- In3ZnAsTe4 (P1): GGA-PBEsol hole mass (harmonic mean over directions) 0.159 m_e, shear modulus (Hill average) 18.24 GPa, Young's modulus (Hill average) 46.01 GPa, Poisson's ratio (Hill average) 0.261, longitudinal speed of sound in a polycrystal 3.121 km/s
- Cs2TeI3Cl3 (Fmm2): mBJ hole mass (harmonic mean over directions) 1.457 m_e
- Zn2BeCaO4 (I-42m): r2SCAN+rVV10 (remark: doubtful: it relaxed to a cell whose proportions differ from the given one's by over 8%) hole mass (harmonic mean over directions) 0.911 m_e
- ZnAuCsTeSe (C2/m): GGA-PBEsol hole mass (harmonic mean over directions) 0.668 m_e, shear modulus (Hill average) 8.05 GPa, Young's modulus (Hill average) 21.34 GPa, highest zone-centre vibration of the computed cell 225.9 cm⁻¹, energy of mixing from CsAuZnSe2 and CsAuZnTe2 in the Cmme structure 4.946 meV/atom, Poisson's ratio (Hill average) 0.325
- SiSe2O6 (P2_1/c): optPBE-vdW (remark: doubtful) hole mass (harmonic mean over directions) 3.901 m_e
- Cu2NaTlSe2 (P-3m1): WC (remark: doubtful: the gap is so narrow that the bands may be inverted) hole mass (harmonic mean over directions) 0.108 m_e
- ZnCd2MgTe4 (Amm2): SG4 hole mass (harmonic mean over directions) 0.212 m_e
- SrMgO2 (P4/nmm): GGA-PBEsol (remark: doubtful) hole mass (harmonic mean over directions) 1.480 m_e
- GaInSc2O6 (P-3m1): vdW-DF-C09 hole mass (harmonic mean over directions) 0.661 m_e
- ZrS2Br2 (C2/m): r2SCAN+D3(BJ) hole mass (harmonic mean over directions) 2.491 m_e
- Al2In6P5As3 (Cm): r²SCAN hole mass (harmonic mean over directions) 0.193 m_e
- RuLaSr2O6 (R-3): GGA-PBEsol (remark: not the ground state; doubtful: the gap is so narrow that the bands may be inverted) hole mass (harmonic mean over directions) 3.539 m_e
- SnAuNaSe2 (P2/c): r²SCAN hole mass (harmonic mean over directions) 0.448 m_e
- CuBa2O2F (R-3m): TASK (remark: doubtful) hole mass (harmonic mean over directions) 7.128 m_e
- Ag2PbS2 (P-3m1): TASK hole mass (harmonic mean over directions) 0.921 m_e
- Sb6WO12 (R-3): MS0 (remark: doubtful) hole mass (harmonic mean over directions) 1.256 m_e
- Zn2Cd2SeTe3 (R3m): GGA-PBEsol hole mass (harmonic mean over directions) 0.179 m_e, shear modulus (Hill average) 18.59 GPa, Young's modulus (Hill average) 49.37 GPa, elastic constant C11 76.29 GPa, elastic constant C12 34.23 GPa
- HgCuNaSiSSe3 (P1): TASK (remark: doubtful) hole mass (harmonic mean over directions) 1.891 m_e
- Mg2ZrO4 (C2/m): SCAN hole mass (harmonic mean over directions) 0.990 m_e
- BiLaRb2S4 (P2/m): r2SCAN+D4 hole mass (harmonic mean over directions) 0.712 m_e
- SnMgP2O8 (C2/m): r2SCAN+D3(BJ) (remark: doubtful) hole mass (harmonic mean over directions) 2.046 m_e
- Sc2Se3 (R-3): r2SCAN+D3(BJ) hole mass (harmonic mean over directions) 0.339 m_e
- AuLuBa2O6 (Fm-3m): HLE16 (remark: doubtful) hole mass (harmonic mean over directions) 1.801 m_e
- RbKCdO2 (I4mm): r²SCAN hole mass (harmonic mean over directions) 2.117 m_e
- Cu2RbCsBrCl3 (Cm): PBEsol+D3(BJ) hole mass (harmonic mean over directions) 2.205 m_e
- MgZn3O2S2 (C2): r²SCAN hole mass (harmonic mean over directions) 0.651 m_e, highest zone-centre vibration of the computed cell 518.5 cm⁻¹, energy of mixing from Zn2OS and Mg2OS in the I-42d structure -1.752 meV/atom
- Cd2HgZn3Se6 (P3m1): r²SCAN hole mass (harmonic mean over directions) 0.281 m_e
- ordered BCl0.5Br2.5 (Pm): r2SCAN+D3(BJ) (remark: doubtful) hole mass (harmonic mean over directions) 2.329 m_e
- Sr2CdPbS4 (P2/m): GGA-PBEsol hole mass (harmonic mean over directions) 0.520 m_e, shear modulus (Hill average) 28.00 GPa, Young's modulus (Hill average) 72.69 GPa, Poisson's ratio (Hill average) 0.298, longitudinal speed of sound in a polycrystal 4.312 km/s
- Ga2Al2Te3Se3 (Cm): optB86b-vdW hole mass (harmonic mean over directions) 0.352 m_e
- ordered Sc0.5In0.5N (R3m): rSCAN hole mass (harmonic mean over directions) 0.921 m_e
- AuCs4Br2Cl (P2/m): r²SCAN (remark: doubtful) hole mass (harmonic mean over directions) 2.002 m_e